Li4NbS2Cl3 in P-6m2 by r2SCAN+rVV10 => magnetic moment per atom 0.00 μB per atom
YLiSiO4 in Pnma by r2SCAN => magnetic moment per atom 0.00 μB per atom
BiSr2H in P4/nmm by r2SCAN => E_form -0.99 eV/atom
Ga2PdEu in Cmcm by r2SCAN => magnetic moment per atom 1.78 μB per atom